We ran TASK on r2SCAN geometries on tetragonal SnO₂ (P42/mnm) with 6.25% of the Sn atoms replaced by Ta (1.7×10²¹ cm⁻³) (neutral dopants in a periodic supercell, undoped r2SCAN lattice parameters, without SOC) (remark: not checked against measurements; dopant states pin the Fermi level, so the carrier count is an estimate) and found that its mean energy of the second-lowest Ta d level in the conduction band (above the valence band edge) is 4.18 eV, its bottom of the second-lowest Ta d level in the conduction band (above the valence band edge) is 4.08 eV, its top of the second-lowest Ta d level in the conduction band (above the valence band edge) is 4.23 eV, its filling of the second-lowest Ta d level in the conduction band is 2 % and its share on Ta of the second-lowest Ta d level in the conduction band is 65 %.